Simulation summary

| compound | space group | case | theory | result |
|---|---|---|---|---|
| Si3N4 | - | recoiling N atom, β-Si3N4 structure, off the threefold axes, bonded to 3 Si, 182-atom cell at 0 K, kicked along [-0.5 1 -0.5 -0.02], 62° from pointing at a bonded neighbour, on a line that passes 0.0 Å from the N atom 4.8 Å ahead, one trajectory after a recoil of 29.7 eV | r²SCAN molecular dynamics | PKA displacement at t = 25.64 fs 2.10 Å; PKA displacement at t = 39.35 fs 2.24 Å; PKA displacement at t = 60.17 fs 2.64 Å; PKA displacement at t = 86.56 fs 2.99 Å; PKA displacement at t = 131.6 fs 2.69 Å; PKA displacement at t = 196.33 fs 2.33 Å |
| GeSi | F$\bar{4}$3m | knocked-on silicon atom, E$_{PKA}$ = 15.7 eV, single run, coordination 4 Ge, 144-atom box, 0 K, recoil angle ≈3° to [111] and 3° to a PKA-to-neighbor bond vector, impact parameter b = 0.1 Å for Ge 2.4 Å ahead | r²SCAN molecular dynamics | PKA displacement at t = 3.27 fs 0.34 Å; PKA displacement at t = 5.55 fs 0.56 Å; PKA displacement at t = 8.13 fs 0.77 Å; PKA displacement at t = 11.54 fs 0.94 Å; PKA displacement at t = 17.3 fs 0.85 Å; PKA displacement at t = 25.75 fs 0.42 Å |
| MgO | Fm$\bar{3}$m | knocked-on oxygen atom, PKA coordinated by 6 Mg, 184-atom supercell, 0 K, recoil direction [0.2 -0.44 1], 26° from the direction to a bonded neighbor, impact parameter 0.8 Å with the Mg atom 4.6 Å ahead, single trajectory, PKA energy 42.8 eV | r²SCAN molecular dynamics | PKA displacement at t = 2.48 fs 0.56 Å; PKA displacement at t = 3.98 fs 0.88 Å; PKA displacement at t = 5.54 fs 1.17 Å; PKA displacement at t = 8.63 fs 1.61 Å; PKA displacement at t = 12.36 fs 2.07 Å; PKA displacement at t = 18.88 fs 2.77 Å |
| CSi | P6$_3$mc | knocked-on carbon atom, single 42.8 eV recoil event, 4H structure, one of the nonequivalent lattice sites, 4-fold coordinated by Si, 192-atom simulation cell, T = 0 K, initial velocity ~3° from directly toward a bonded atom, at 3° to a nearest-neighbor direction and 68° to the c-axis, aimed 0.1 Å wide of the Si atom 1.9 Å ahead | r²SCAN molecular dynamics | PKA displacement at t = 272.76 fs 0.16 Å |
| AlN | P6$_3$mc | knocked-on nitrogen atom, WZ, 4 bonds to Al, 192-atom cell, 0 K, knock-on ≈3° off [11$\bar{2}$0], 38° from head-on with a bonded atom, impact parameter b = 0.2 Å to N 3.1 Å ahead, E$_{PKA}$ = 20.6 eV, single run | r²SCAN molecular dynamics | PKA displacement at t = 292.53 fs 3.67 Å |
| O$_2$Si | - | knocked-on oxygen atom, α-quartz structure, PKA coordinated by 2 Si, 180-atom supercell, T = 0 K, recoil direction ~3° from [0001] and 68° from the direction to a bonded neighbor, impact parameter 1.2 Å to the O atom 3.0 Å ahead, single trajectory at a PKA energy of 14.3 eV | r²SCAN molecular dynamics | PKA displacement at t = 2.59 fs 0.34 Å; PKA displacement at t = 4.4 fs 0.56 Å; PKA displacement at t = 6.31 fs 0.78 Å; PKA displacement at t = 8.34 fs 1.00 Å; PKA displacement at t = 12.95 fs 1.43 Å; PKA displacement at t = 18.99 fs 1.86 Å |
| GaAs | F-43m | recoiling As atom, bonded to 4 Ga, 144-atom cell at 0 K, kicked about 3° off [-1-1-1], 3° from pointing at a bonded neighbour, on a line that passes 0.1 Å from the Ga atom 2.5 Å ahead, one trajectory after a recoil of 10.9 eV | r²SCAN molecular dynamics | PKA displacement at t = 61.81 fs 0.53 Å; PKA displacement at t = 89.45 fs 0.15 Å; PKA displacement at t = 136.28 fs 0.08 Å; PKA displacement at t = 203.78 fs 0.10 Å; PKA displacement at t = 301.28 fs 0.48 Å; PKA displacement at t = 451.28 fs 0.32 Å |
| Si | Fd$\bar{3}$m | knocked-on silicon atom, E$_{PKA}$ = 17.2 eV, single run, coordination 4 Si, 144-atom box, 0 K, recoil angle ≈3° to [210] and 38° to a PKA-to-neighbor bond vector, impact parameter b = 1.4 Å for Si 3.6 Å ahead | r²SCAN molecular dynamics | PKA displacement at t = 37.73 fs 2.78 Å; PKA displacement at t = 56.33 fs 2.82 Å; PKA displacement at t = 85.44 fs 2.73 Å |